Simulation summary

r2SCAN run on near-interface V_O–H complex for HfO2/SiO2 on Si(001) in model 2, a-SiO2, 2.6 Å from interface 1 = upper Si(001) surface in contact with SiO2 (remark: one site in one model; this method missed its lab check) finished: Si-H bond length (charge state 0) = 1.464 Å, harmonic Si-H stretch wavenumber (charge state 0) = 2321 cm-1, anharmonic Si-H stretch wavenumber (charge state 0) = 2257 cm-1, harmonic Si-D stretch wavenumber (charge state 0) = 1670 cm-1, anharmonic Si-D stretch wavenumber (charge state 0) = 1637 cm-1